{"compound": "C₁₂H₈FeMoN₂O₄", "space_group": "P2₁/m, No. 11", "method": "r2SCAN+rVV10", "Mo 4d orbital occupancy per atom": 3.5, "band center ε_4d − E_VBM of occupied Mo states [eV]": -6.40, "C 2p orbital occupancy per atom": 2.5, "band center ε_2p − E_VBM of occupied C states [eV]": -6.52, "O 2p orbital occupancy per atom": 4.8, "band center ε_2p − E_VBM of occupied O states [eV]": -4.87}
{"compound": "SiP2Se6", "space_group": "R3", "method": "r2SCAN+rVV10", "Si 3p orbital occupancy per atom": 2.3, "P 3p orbital occupancy per atom": 3.1, "Se 4p orbital occupancy per atom": 4.3, "band center ε_4p − E_VBM of occupied Se states [eV]": -2.42}